Computed values

Task: estimate the RPBE result for interstitial O at the coincidence interface of C54 TiSi2(001) with Si-terminated 3C-SiC(111) (one solute atom per 0.59 nm², matched at 3:7 surface cells, rotated by 10.7°, SiC strained by 1.6% and 1%, with a the shortest axis and c the longest) (remark: the same calculation in r2SCAN missed its lab check; an idealized interface, with no sites tried inside the SiC; includes a transfer of charge that parted faces wouldn't have).
Answer: effect of solute on work of separation, per solute atom, Rice-Wang (positive = cohesion-enhancing, negative = embrittling), SiC-side fracture surface carrying the solute -0.59 eV